Computed values

| crystal | case | method | remark | result |
|---|---|---|---|---|
| α-cristobalite SiO2(101) with a single-silanol density of 4.9 nm⁻² | band of the Si-O stretch of OH bonded to Si (mixed with the bend of OH bonded to Si; motion of the slab's own bonds; 5 modes per cell) at the reacting site before the step O-SiMe3* + ZrCl4 → O-ZrCl3* + SiMe3Cl (earlier: SiMe3(NMe2) binds at O-H and loses NMe2 as HNMe2), 1.6 nm² cell | PBEsol | not checked against measurements | IR intensity per cell with the field normal to the surface 340 km/mol |
| clean 2×1-reconstructed Si(001) surface | band of the symmetric N-H stretch of NH2 bonded to Ge (one mode per cell) at the reacting site after the step NH3(g) → NH2* + H* (at neighbouring atoms of two dimers in one row (bare Ge and bare Ge)), 2.4 nm² cell | rev-vdW-DF2 | not checked against measurements; the product may have lower forms | IR intensity per cell with the field normal to the surface 1.6 km/mol |
| β-Si3N4(0001) with 6.0 NH2 and 6.0 NH per nm² | band of the antisymmetric N-H stretch of weakly hydrogen-bonded NH2 bonded to Si (one mode per cell) at the reacting site before the step N-H* + SiCl4 → N-SiCl3* + HCl, 1.5 nm² cell | rev-vdW-DF2 | not checked against measurements | IR intensity per cell with the field normal to the surface 3.7 km/mol |
| bare Ru(0001) | band of the Ru-C stretch of C bonded to O and Ru (one mode per cell) at the reacting site after the step W(CO)6 → W(CO)5* + CO*, 1.0 nm² cell | rev-vdW-DF2 | not checked against measurements; the product may have lower forms | IR intensity per cell with the field normal to the surface 0.2 km/mol |
| amorphous HfO2 surface carrying 6.7 × 10¹⁴ OH/cm² | band of the bend of OH bonded to two Hf (mixed with the Hf-O stretch of OH bonded to two Hf; symmetric Hf-O stretch of OH bonded to two Hf; the 6th highest in wavenumber of 7 such; one mode per cell) at the reacting site after the step O-HfCl3* + H2O → O-HfCl2(OH)* + HCl (earlier: HfCl4 binds at O-H and loses Cl as HCl), 1.2 nm² cell | PBEsol | not checked against measurements; one small patch, and a learned potential made the glass; the product may have lower forms | IR intensity per cell with the field normal to the surface 6.3 km/mol |
| amorphous InGaZnO4 surface carrying 6.9 × 10¹⁴ OH/cm² | band of the Al-O stretch of O bonded to Al, C and Ga (mixed with the skeletal bend at O bonded to Al, C and Ga; one mode per cell) at the reacting site after the step O-AlMe(OiPr)* + H2O → O-Al(OH)(OiPr)* + CH4 (earlier: AlMe2(OiPr) monomer binds at O-H and loses Me as CH4), 1.2 nm² cell | r2SCAN+rVV10 | not checked against measurements; one small patch, and a learned potential made the glass; the product may have lower forms | IR intensity per cell with the field normal to the surface 2.2 km/mol |
| Ge (001) (2×1 phase, Cl-capped elsewhere) | band of the rock of SiH3 bonded to Ge (2 modes per cell) at the reacting site after the step SiH4(g) → SiH3* + H* (at the two atoms of one dimer (bare Ge and bare Ge)), 2.6 nm² cell | PBEsol | not checked against measurements; the product may have lower forms; rough, from few k-points | absolute IR intensity A per cell (E ∥ surface, both directions summed) 32 km/mol |